DFT results

Q: What does r²SCAN on HSE06 geometries give for a substitutional Si impurity at the B site paired with a H interstitial defect in hexagonal BN (at the measured lattice, charge +1, spin 1/2, about Cs symmetry, nucleus: B with 3 N at 1.44 to 1.45 Å, 3.19 Å from the atom with the most spin, mean of 2 alike) (remark: this charge is never the stable one; in a test radical the isotropic part was over 25% off the all-electron value)?
A: The isotropic component of the boron-11 hyperfine interaction is -1.91 MHz and the axial part b of the boron-11 hyperfine tensor (where A∥ = a + 2b) is 1.04 MHz.